Compound, System, Theory, Remark, Transition level below conduction band (0/-1) [eV]
interstitial O in amorphous InGaZnO4, "at a site where it rests at charge 0 as a peroxide ion, with O bonded to Ga at 1.88 Å, Zn at 2.07 Å, and O bonded to Zn at 2.00 Å, Zn at 2.22 Å", HISS, "a learned potential made the glass; not checked against measurements, and a related check on crystals missed; a single hole may be bound too weakly; one site in one model; includes a lasting rearrangement of the glass; a lower form of another sort isn't counted", 1.15